Simulation summary

* InGaZnO4 quenched into the amorphous state at 3 K ps⁻¹, Ga atom (bonded to 4 O; to 5 O without the defect; 2.70 Å from the defect) at an O vacancy (charge +2; the missing O was bonded to 1 In, 1 Ga and 2 Zn; nearest metals Zn at 1.8 Å, Zn at 1.8 Å, Ga at 2.7 Å, In at 3.0 Å and Zn at 3.0 Å): LAK on r2SCAN geometries (remark: such values missed their lab check; a learned potential made the glass; includes a lasting rearrangement of the glass) gallium-71 quadrupolar coupling C_Q 16.2 MHz